* cubic CuBr(110) grown on tetragonal ZnSnP2(110): r2SCAN+rVV10 with dielectric-dependent hybrid r2SCAN band edges (remark: not checked against measurements) valence band offset ΔE_v (positive if lower in ZnSnP2) -0.47 eV, conduction band offset ΔE_c (positive if lower in ZnSnP2) 0.43 eV
* interface between Zr2Ga and GaN(10-10): DFT-r2SCAN interface energy -0.31 J/m^2
* NbGe2 on InAlAs2(001): DFT-r2SCAN interface energy 1.17 J/m^2
* Im-3m Mo(110) on I-42d CuInTe2(110): r2SCAN+rVV10 shortest interatomic distance across the interface 2.62 Å, interface dipole barrier 0.58 eV
* a-GaLaO3/4H-SiC heterojunction: dielectric-dependent PBE0 (remark: a learned potential made the glass) calculated E_g (insulator) 5.276 eV
* Pt(001) bonded to wurtzite-structured ZnO(11−20): r2SCAN+rVV10 with HSE06 band edges Schottky barrier Φ_n 0.42 eV [lab value: Pt on ZnO: Schottky barrier for electrons 0.75 eV ((10-10) face, n-type)]
* interface of InGaAs (In fraction 0.3125) with ZnSeTe (Te fraction 0.25), strained to InP (110): HSE06 + SOC (remark: this method failed a lab check: barrier for electrons) conduction band offset ΔE_c (positive if lower in In0.3125Ga0.6875As) 0.581 eV
* interface of BiScO3 with Sr0.5Pb0.5Zr0.25Ti0.75O3, strained to BiScO3 (001): a dielectric-dependent hybrid + SOC valence band offset ΔE_v (positive if lower in Sr0.5Pb0.5Zr0.25Ti0.75O3) -0.055 eV, calculated bandgap of BiScO3 3.488 eV, calculated bandgap of Sr0.5Pb0.5Zr0.25Ti0.75O3 2.667 eV
* monolayer PtTe2 stacked on monolayer MoTe2: r2SCAN+rVV10 with HSE06 band edges conduction band offset ΔE_c (positive if lower in MoTe2) -0.110 eV
* Fm-3m Rh2P(100) on F-43m InP(100): r2SCAN+rVV10 with HSE06 band edges (remark: this method failed a lab check: a barrier's change between two metals on one substrate) Schottky barrier Φ_n 0.50 eV, Schottky barrier Φ_p 0.88 eV
* interface between TiAl3 and CdSe(0001): DFT-r2SCAN interface energy 0.62 J/m^2
* orthorhombic Si2CN4(100)/cubic Au(111): r2SCAN+rVV10 (remark: an idealized interface; this method failed its lab check) relaxed-ion interfacial 1/C -1.8 m²/F, static EOT adder with relaxed ions -0.6 Å
* TiSi2(001) (Cmcm)/hexagonal MoSe2(0001): r2SCAN+rVV10 (remark: this method failed a lab check: work of separation) work per unit area to separate the interface into two free surfaces 0.55 J/m^2
* tetragonal TiAl(101)/triclinic In4Sn3O12(001): r2SCAN+rVV10 (remark: this method failed a lab check: work of separation) work per unit area to separate the interface into two free surfaces 3.69 J/m^2
* Ge/Si(001) heterojunction with O incorporated interstitially at the interface, 0.84 x 10^14 cm^-2: DFT-r2SCAN (remark: a nearly equal site gives another shift) energy change on moving the impurity from bulk silicon to the interface -0.06 eV, energy change on moving the impurity from bulk germanium to the interface -1.74 eV, change in the band-edge discontinuities (Ge side minus Si side) 0.00 eV
* interface between Zn and InAlP2(001): DFT-r2SCAN interface energy 0.43 J/m^2